antipolar orthorhombic (Pbca) Hf0.5Zr0.5O2 with Y on 9.38% of the cation sites and P on 9.38% of the cation sites, stress-free, one quasi-random Hf13Zr13Y3P3O64 cell
functional: r²SCAN
remark: not checked against measurements
shortest edge of the pseudocubic cell: 5.059 Å
middle edge of the pseudocubic cell: 5.168 Å
longest edge of the pseudocubic cell: 5.313 Å

hexagonal wurtzite AlN with compensating cation and N vacancies at sublattice site fractions of 2.08% and 2.08% respectively, fully relaxed Al$_{47}$N$_{47}$ supercell
functional: HSE06
lattice constant a: 3.117 Å
lattice constant c: 4.974 Å